Calculated properties

| Compound | System | Functional | Remark | Base-10 logarithm of the equilibrium fractional coverage of the intact adsorbate at 250 °C, without reactions |
|---|---|---|---|---|
| methylated amorphous SiO2 (a model of SiOCH), with 2.8 Si-CH3 and 1.4 OH per nm² | RuO4 adsorbed on a full inhibitor layer of HCOOH (bound by HCOOH + OH* → CHO2* + H2O; 1.4 per nm²), 1.45 nm² cell, gas at 10 Pa | transition-state theory on HSE06-D3(BJ)//r2SCAN+rVV10 | not checked against measurements; one patch of a glass that a learned potential made; the slab may have a lower form; with estimated vibrations | -6.4 |